Relaxed structures from a DFT study of the C vacancy at the perfect screw dislocation in SiC (F-43m)

They can include metastable forms and reference structures, such as a clean host or a free molecule. Learned potentials proposed many of the starting structures, and made any amorphous part.

The defect in the dipole's cell (C287Si288, charge -1, net moment 1 μB), relaxed in r2SCAN:
575
Lattice="16.3671 -15.1168 1.5399 15.8743 15.1168 -1.5401 0 0 12.3218" pbc="T T T"
Si 23.156 7.862 -0.746
C 10.639 7.199 -0.572
C 21.366 7.26 -0.593
Si 10.642 5.314 -0.522
Si 12.421 7.837 -0.463
Si 19.551 10.42 -0.458
C 14.237 4.709 -0.385
C 19.589 4.749 -0.446
Si 16.014 5.355 -0.381
C 16.001 7.243 -0.41
Si 17.782 7.887 -0.44
C 12.416 9.722 -0.431
C 17.77 9.777 -0.395
Si 14.189 10.369 -0.359
Si 14.267 2.822 -0.277
C 14.169 12.255 -0.242
Si 15.931 12.911 -0.213
C 10.923 -0.39 0.047
Si 23.371 0.201 0.045
Si 31.324 0.307 0.031
C 15.873 14.797 -0.017
Si 25.99 0.331 0.087
Si 4.419 0.368 0.073
C 19.766 -2.815 0.302
Si 10.876 -2.279 0.295
C 4.373 2.248 0.301
Si 21.543 -2.163 0.351
Si 27.71 2.813 0.351
C 9.127 -2.991 0.525
C 25.942 2.201 0.469
Si 6.147 2.87 0.504
Si 9.094 -4.82 0.603
C 6.143 4.756 0.582
C 23.398 -5.332 0.656
Si 24.071 5.334 0.694
C 24.067 7.226 0.741
C 7.285 -5.367 0.843
Si 7.938 5.346 0.812
C 7.942 7.234 0.766
Si 25.179 -4.7 0.895
C 22.279 4.738 0.9
Si 9.734 7.842 0.922
C 25.162 -2.767 0.974
Si 22.295 2.851 0.959
Si 20.467 7.897 0.982
C 20.461 9.792 1.035
Si 5.42 -2.139 1.148
C 8.27 -0.461 1.123
C 9.805 2.146 1.073
C 11.552 4.687 1.063
Si 13.332 5.329 1.13
Si 18.692 5.374 1.102
C 13.322 7.216 1.094
C 18.682 7.265 1.081
Si 15.1 7.861 1.131
Si 11.514 10.353 1.095
C 3.648 -2.802 1.206
Si 26.949 -2.227 1.232
C 20.512 2.231 1.194
Si 11.577 2.799 1.174
C 16.912 4.735 1.167
C 15.089 9.748 1.172
Si 16.864 10.396 1.173
C 15.167 2.195 1.299
Si 16.937 2.847 1.271
C 16.835 12.283 1.291
Si 20.534 0.344 1.42
C 18.776 -0.295 1.518
Si 9.947 0.268 1.461
Si 15.229 0.308 1.501
C 26.892 -0.351 1.556
C 5.316 -0.257 1.581
C 13.473 -0.348 1.552
Si 1.746 0.339 1.557
Si 28.67 0.293 1.592
Si 13.519 -2.234 1.744
C 15.407 -12.921 1.759
Si 17.173 -12.267 1.778
C 17.084 -2.832 1.762
Si 18.853 -2.176 1.774
C 28.617 2.176 1.833
Si 3.474 2.875 1.844
C 17.155 -10.38 1.882
Si 13.583 -9.782 1.924
Si 18.931 -9.733 1.941
Si 15.349 -7.252 1.92
C 15.337 -5.367 1.881
Si 17.113 -4.717 1.877
C 11.754 -2.886 1.851
C 11.808 -10.417 1.993
C 13.572 -7.896 1.959
C 18.926 -7.846 1.966
C 20.705 -5.318 2.011
Si 11.764 -4.771 1.959
C 22.505 -2.798 2.04
Si 8.18 -2.25 2.011
Si 9.985 -7.288 2.125
Si 20.709 -7.205 2.061
C 9.985 -5.407 2.123
Si 22.498 -4.69 2.139
Si 6.996 0.445 2.108
C 7.053 2.309 2.097
Si 24.992 2.823 2.12
C 24.985 4.708 2.176
Si 23.158 7.873 2.332
Si 6.377 -4.7 2.446
C 8.858 4.699 2.426
C 26.101 -5.393 2.458
C 6.384 -2.796 2.542
Si 23.131 0.428 2.507
C 23.189 2.295 2.485
Si 8.859 2.808 2.492
Si 21.373 5.372 2.482
C 10.636 7.208 2.508
C 21.368 7.263 2.483
Si 24.302 -2.231 2.576
C 19.589 4.75 2.63
Si 10.645 5.32 2.558
Si 12.419 7.84 2.617
Si 17.78 7.884 2.639
C 12.411 9.725 2.649
Si 19.548 10.415 2.622
Si 19.608 2.862 2.73
C 14.232 4.705 2.696
Si 16.011 5.353 2.699
C 15.999 7.241 2.67
C 17.768 9.773 2.685
Si 14.186 10.371 2.723
C 27.876 -2.881 2.751
Si 2.725 -2.177 2.813
C 12.481 2.163 2.778
C 17.834 2.223 2.827
Si 14.258 2.816 2.804
C 14.165 12.257 2.841
Si 29.638 -2.231 2.859
Si 15.929 12.911 2.872
C 21.441 -0.265 3.006
Si 12.535 0.281 3.041
Si 17.879 0.337 3.021
C 10.73 -0.374 3.132
C 2.628 -0.294 3.064
C 16.127 -0.32 3.065
C 29.605 -0.346 3.068
Si 31.35 0.31 3.101
Si 4.363 0.359 3.146
C 15.873 14.798 3.073
Si 26.073 0.274 3.193
C 18.075 -12.891 3.296
Si 14.509 -12.294 3.337
C 14.418 -2.863 3.3
Si 16.182 -2.205 3.265
C 14.484 -10.405 3.44
Si 16.258 -9.758 3.432
C 18.015 -5.337 3.445
Si 14.439 -4.748 3.413
C 19.769 -2.8 3.381
Si 10.833 -2.25 3.376
Si 21.545 -2.14 3.436
C 4.371 2.249 3.382
Si 27.701 2.802 3.434
C 19.828 -10.358 3.489
C 16.248 -7.871 3.462
Si 12.672 -7.28 3.516
Si 18.026 -7.225 3.489
C 12.666 -5.396 3.484
Si 19.797 -4.69 3.505
C 24.395 -0.458 3.508
C 25.93 2.155 3.542
Si 10.899 -9.799 3.579
Si 21.608 -9.725 3.627
C 10.892 -7.918 3.622
C 21.607 -7.846 3.634
C 9.044 -2.819 3.601
Si 6.136 2.924 3.595
C 23.405 -5.365 3.741
Si 9.064 -4.744 3.681
C 6.138 4.783 3.67
Si 23.4 -7.245 3.792
Si 24.06 5.343 3.779
C 24.064 7.233 3.82
C 7.28 -5.348 3.924
Si 7.941 5.347 3.895
C 7.943 7.23 3.851
Si 25.215 -4.813 3.983
C 22.265 4.758 3.995
Si 9.737 7.829 4.021
C 25.248 -2.986 4.06
Si 22.269 2.873 4.06
C 11.545 4.679 4.146
Si 20.463 7.895 4.063
C 20.454 9.784 4.116
Si 5.42 -2.16 4.227
C 9.786 2.119 4.177
C 16.911 4.734 4.247
Si 13.33 5.325 4.212
Si 18.69 5.374 4.181
C 13.319 7.214 4.176
C 18.68 7.262 4.161
Si 15.099 7.86 4.212
Si 11.514 10.341 4.189
C 3.647 -2.813 4.286
Si 26.995 -2.277 4.311
C 20.494 2.242 4.274
Si 11.567 2.785 4.263
Si 16.936 2.846 4.35
C 15.087 9.748 4.254
Si 16.864 10.396 4.254
C 15.166 2.194 4.377
C 16.835 12.285 4.373
Si 20.526 0.354 4.495
C 13.47 -0.352 4.6
C 27.043 -0.392 4.593
C 5.256 -0.292 4.639
C 18.762 -0.287 4.59
Si 15.223 0.306 4.563
Si 6.976 0.418 4.625
Si 9.901 0.243 4.719
Si 1.75 0.338 4.651
Si 28.737 0.279 4.661
C 15.417 -12.92 4.839
C 17.081 -2.831 4.843
Si 13.513 -2.237 4.812
Si 17.179 -12.267 4.858
C 11.749 -2.892 4.908
Si 18.85 -2.17 4.853
C 28.623 2.165 4.908
Si 3.474 2.875 4.928
C 17.157 -10.38 4.963
Si 13.58 -9.786 5.006
Si 18.932 -9.735 5.022
C 13.57 -7.899 5.041
C 18.924 -7.851 5.046
Si 15.348 -7.254 5.002
C 15.336 -5.367 4.964
Si 11.762 -4.775 5.027
Si 17.112 -4.717 4.959
C 11.803 -10.427 5.076
Si 20.706 -7.215 5.139
C 20.698 -5.331 5.088
C 22.485 -2.831 5.093
Si 9.983 -7.286 5.188
C 9.982 -5.406 5.173
Si 22.488 -4.713 5.21
C 24.374 -0.47 5.184
C 7.042 2.241 5.156
Si 24.957 2.798 5.19
Si 8.173 -2.301 5.269
C 24.971 4.696 5.251
Si 23.155 7.869 5.416
Si 6.367 -4.713 5.535
Si 24.293 -2.309 5.481
C 8.849 4.692 5.507
C 26.106 -5.418 5.571
C 6.366 -2.823 5.644
C 8.262 -0.47 5.608
C 23.155 2.261 5.562
Si 8.839 2.8 5.572
Si 10.642 5.312 5.644
Si 21.364 5.391 5.566
C 10.637 7.196 5.597
C 21.362 7.272 5.567
C 19.585 4.755 5.713
Si 12.419 7.836 5.702
Si 17.783 7.885 5.721
C 12.412 9.72 5.739
Si 19.551 10.419 5.704
Si 19.601 2.868 5.814
C 14.238 4.709 5.778
Si 16.016 5.354 5.781
C 16.002 7.242 5.752
C 17.77 9.775 5.767
Si 14.185 10.368 5.807
C 27.875 -2.897 5.854
Si 2.728 -2.173 5.896
C 12.501 2.167 5.861
C 17.829 2.224 5.911
Si 14.268 2.822 5.885
C 14.161 12.253 5.929
Si 29.632 -2.238 5.951
Si 15.924 12.909 5.955
C 16.106 -0.32 6.146
C 21.335 -0.317 6.061
Si 26.015 0.234 6.083
Si 12.62 0.281 6.121
Si 17.864 0.336 6.097
Si 23.037 0.443 6.089
C 10.924 -0.39 6.209
C 29.601 -0.353 6.17
C 2.655 -0.288 6.154
Si 31.341 0.306 6.195
Si 4.418 0.368 6.237
C 15.864 14.795 6.158
Si 16.173 -2.206 6.344
C 18.076 -12.891 6.379
Si 14.51 -12.295 6.416
C 14.406 -2.86 6.379
C 14.484 -10.409 6.519
Si 16.257 -9.761 6.512
C 16.246 -7.875 6.542
C 18.011 -5.344 6.525
Si 14.433 -4.747 6.493
C 19.756 -2.818 6.456
Si 10.877 -2.279 6.457
Si 21.529 -2.166 6.501
C 4.373 2.248 6.463
Si 27.681 2.778 6.501
C 19.829 -10.357 6.572
Si 12.665 -7.28 6.597
Si 18.024 -7.229 6.569
C 12.656 -5.393 6.565
Si 19.791 -4.701 6.583
C 25.899 2.117 6.592
Si 10.886 -9.803 6.658
Si 21.607 -9.719 6.718
C 10.881 -7.91 6.701
C 21.606 -7.84 6.719
C 9.127 -2.989 6.686
Si 6.146 2.87 6.666
C 6.143 4.755 6.744
C 23.398 -5.354 6.819
Si 9.094 -4.817 6.765
Si 23.4 -7.238 6.874
Si 24.065 5.343 6.86
C 7.94 7.231 6.93
C 24.066 7.233 6.903
C 7.284 -5.362 7.005
Si 7.937 5.344 6.975
Si 25.188 -4.752 7.057
C 25.176 -2.866 7.114
Si 22.268 2.918 7.141
C 22.262 4.783 7.074
Si 9.73 7.844 7.094
Si 20.468 7.898 7.149
C 9.806 2.147 7.236
C 11.552 4.688 7.228
C 18.684 7.265 7.244
C 20.462 9.792 7.199
Si 5.419 -2.139 7.31
C 8.27 -0.46 7.284
Si 11.578 2.799 7.338
C 16.915 4.734 7.331
Si 13.333 5.329 7.293
Si 18.694 5.375 7.268
C 13.322 7.216 7.258
Si 15.101 7.86 7.294
C 15.088 9.747 7.335
Si 11.503 10.355 7.267
Si 16.863 10.394 7.335
C 3.648 -2.804 7.369
Si 26.947 -2.251 7.385
C 20.499 2.243 7.354
Si 16.941 2.846 7.438
C 15.17 2.194 7.464
C 16.833 12.281 7.455
C 26.881 -0.377 7.646
Si 9.948 0.269 7.623
Si 20.476 0.347 7.577
C 5.315 -0.258 7.744
C 13.475 -0.349 7.716
C 18.737 -0.297 7.675
Si 1.74 0.337 7.725
Si 15.231 0.308 7.668
Si 28.645 0.275 7.727
C 15.412 -12.922 7.921
Si 17.175 -12.267 7.94
C 17.076 -2.836 7.92
Si 13.519 -2.235 7.906
Si 18.843 -2.178 7.931
C 17.155 -10.381 8.043
C 15.333 -5.371 8.042
Si 17.108 -4.721 8.038
C 11.754 -2.887 8.013
C 28.6 2.162 7.984
Si 3.472 2.874 8.006
C 11.792 -10.442 8.15
Si 13.573 -9.796 8.083
Si 18.93 -9.734 8.103
C 13.566 -7.906 8.119
C 18.923 -7.849 8.126
Si 15.344 -7.258 8.081
Si 11.764 -4.772 8.12
Si 20.706 -7.208 8.221
C 20.699 -5.324 8.168
C 22.486 -2.806 8.169
Si 8.18 -2.249 8.173
Si 9.984 -7.287 8.287
C 9.985 -5.406 8.285
Si 22.488 -4.693 8.289
Si 6.996 0.445 8.27
C 7.053 2.31 8.259
Si 24.978 2.796 8.269
C 24.983 4.694 8.327
Si 23.076 0.455 8.502
Si 23.159 7.873 8.497
C 26.091 -5.39 8.64
Si 6.378 -4.698 8.608
Si 24.283 -2.236 8.644
C 23.185 2.312 8.635
C 8.858 4.701 8.589
C 6.385 -2.795 8.704
Si 8.859 2.809 8.655
Si 10.644 5.323 8.722
Si 21.376 5.375 8.664
C 10.634 7.214 8.676
C 21.369 7.266 8.657
C 19.592 4.752 8.8
C 16.001 7.24 8.832
Si 12.418 7.843 8.78
Si 17.781 7.884 8.802
C 12.408 9.728 8.815
C 17.769 9.772 8.847
Si 19.549 10.414 8.785
C 27.847 -2.879 8.93
C 12.483 2.163 8.941
Si 19.619 2.863 8.905
C 14.234 4.704 8.858
Si 16.013 5.352 8.862
Si 14.183 10.371 8.885
Si 2.724 -2.179 8.976
Si 29.611 -2.234 9.029
C 17.844 2.223 8.998
Si 14.261 2.816 8.967
C 14.156 12.258 9.004
Si 15.921 12.91 9.033
C 21.419 -0.255 9.124
C 24.36 -0.523 9.193
C 2.625 -0.295 9.228
C 16.135 -0.32 9.237
C 29.546 -0.35 9.243
Si 12.537 0.281 9.205
Si 17.891 0.335 9.199
C 15.856 14.797 9.235
C 10.732 -0.374 9.294
Si 25.972 0.238 9.307
Si 31.314 0.305 9.271
Si 4.361 0.359 9.308
Si 16.185 -2.207 9.429
C 18.073 -12.893 9.459
Si 14.495 -12.302 9.493
C 14.42 -2.864 9.462
C 19.763 -2.8 9.531
Si 10.834 -2.25 9.537
C 4.37 2.25 9.544
C 14.477 -10.412 9.599
Si 16.253 -9.763 9.592
C 16.244 -7.875 9.622
Si 18.024 -7.227 9.649
C 12.666 -5.399 9.645
C 18.013 -5.339 9.604
Si 14.439 -4.75 9.574
Si 21.541 -2.13 9.569
Si 27.683 2.785 9.586
C 19.827 -10.359 9.651
Si 10.892 -9.81 9.736
Si 12.669 -7.285 9.677
Si 19.795 -4.689 9.662
C 25.917 2.135 9.692
Si 21.607 -9.724 9.788
C 10.891 -7.925 9.781
C 21.606 -7.844 9.795
Si 9.065 -4.744 9.842
C 9.045 -2.819 9.762
Si 6.136 2.926 9.757
C 6.139 4.786 9.831
C 23.396 -5.357 9.898
Si 24.067 5.329 9.939
Si 23.398 -7.237 9.952
C 7.942 7.24 10.011
C 24.066 7.224 9.98
C 7.28 -5.348 10.087
Si 7.941 5.354 10.056
Si 25.189 -4.768 10.157
C 25.188 -2.917 10.231
Si 22.314 2.814 10.244
C 22.282 4.725 10.169
Si 9.732 7.849 10.183
Si 20.464 7.894 10.229
C 9.786 2.12 10.337
C 11.546 4.679 10.306
Si 18.692 5.373 10.347
C 13.32 7.214 10.335
C 18.681 7.262 10.324
C 20.455 9.784 10.28
C 3.648 -2.814 10.446
Si 5.421 -2.16 10.388
C 20.523 2.239 10.449
Si 11.567 2.785 10.424
C 16.913 4.733 10.41
Si 13.33 5.325 10.372
Si 15.1 7.86 10.372
C 15.089 9.748 10.412
Si 11.508 10.355 10.35
Si 16.865 10.396 10.413
Si 26.937 -2.259 10.49
C 15.17 2.194 10.54
Si 16.941 2.846 10.515
C 16.837 12.285 10.53
Si 15.229 0.306 10.73
Si 20.599 0.357 10.674
C 13.475 -0.352 10.764
C 26.893 -0.379 10.805
C 5.257 -0.292 10.8
C 18.811 -0.287 10.77
Si 1.74 0.338 10.811
Si 28.648 0.277 10.842
Si 6.977 0.418 10.786
Si 9.901 0.243 10.88
C 15.402 -12.924 10.999
Si 17.17 -12.271 11.019
C 17.089 -2.829 11.005
Si 13.516 -2.238 10.974
Si 18.863 -2.17 11.015
C 17.153 -10.383 11.123
C 15.337 -5.368 11.125
Si 17.114 -4.717 11.12
C 11.751 -2.893 11.07
C 28.604 2.167 11.071
Si 3.472 2.875 11.088
C 11.797 -10.436 11.234
Si 13.575 -9.792 11.166
Si 18.929 -9.736 11.182
C 13.568 -7.903 11.202
C 18.922 -7.852 11.206
Si 15.346 -7.255 11.163
C 20.694 -5.331 11.248
Si 11.762 -4.777 11.188
C 22.438 -2.828 11.225
Si 9.983 -7.291 11.348
Si 20.705 -7.213 11.3
C 9.982 -5.409 11.334
C 7.042 2.241 11.317
Si 24.988 2.783 11.345
Si 22.481 -4.7 11.361
Si 8.173 -2.301 11.43
C 24.98 4.688 11.411
Si 24.182 -2.15 11.619
C 26.095 -5.385 11.734
Si 6.367 -4.714 11.697
C 23.24 2.12 11.733
Si 8.839 2.801 11.732
C 8.85 4.694 11.666
Si 21.374 5.371 11.726
C 6.366 -2.824 11.805
C 8.262 -0.47 11.769
C 27.859 -2.881 12.016
C 12.5 2.166 12.02
Si 19.615 2.86 11.977
Si 2.73 -2.172 12.054
Si 29.621 -2.234 12.111
C 17.838 2.222 12.073
C 2.656 -0.287 12.31
C 16.122 -0.318 12.309
C 21.475 -0.309 12.265
C 29.566 -0.348 12.332
Si 12.618 0.281 12.281
Si 17.889 0.335 12.263
C 18.071 -12.892 12.539
C 14.412 -2.858 12.541
Si 16.181 -2.204 12.506
Si 14.499 -12.3 12.575
C 14.481 -10.41 12.68
C 19.828 -10.356 12.732
Si 16.255 -9.762 12.672
C 16.246 -7.875 12.703
Si 18.025 -7.227 12.729
C 12.658 -5.391 12.726
C 18.014 -5.342 12.686
Si 14.436 -4.746 12.654
Si 19.795 -4.698 12.745
Si 10.892 -9.804 12.817
Si 12.667 -7.279 12.758
Si 21.608 -9.715 12.878
C 10.883 -7.91 12.862
C 21.609 -7.834 12.879
Si 23.403 -7.224 13.034
